NaGa3SnP4 (P3m1, trigonal) by r²SCAN+rVV10 => magnetization M 0.00 Bohr magnetons per atom
Cu3Sc2AlO6 (P63/mcm, hexagonal) by r²SCAN+U => magnetization M 0.00 Bohr magnetons per atom
K2MgTe4 (I-42d, tetragonal) by r²SCAN+rVV10 => magnetization M 0.00 Bohr magnetons per atom
VMnRuSi (F-43m, cubic) by r2SCAN => magnetization M 0.00 Bohr magnetons per atom
Li6PdH8 (Fm-3m, cubic) by r2SCAN => magnetization M 0.00 Bohr magnetons per atom
Sc2S3 (Cmc21, orthorhombic) by HSEsol => magnetization M 0.00 Bohr magnetons per atom
MgSi4C4 (R-3m, rhombohedral) by HSEsol => magnetization M 0.00 Bohr magnetons per atom
Cs5RbIn2Bi2As2 (C2, monoclinic) by r²SCAN+rVV10 => magnetization M 0.00 Bohr magnetons per atom
Mo2Zn3Ga (P63/mmc, hexagonal) by r2SCAN => magnetization M 0.00 Bohr magnetons per atom
ZnMnTi2O6 (R32) by r²SCAN+U => magnetization M 0.00 Bohr magnetons per atom
AlS (Pnma, orthorhombic) by r2SCAN => magnetization M 0.00 Bohr magnetons per atom
Sc5MgOs4 (P4/m, tetragonal) by r2SCAN => magnetization M 0.00 Bohr magnetons per atom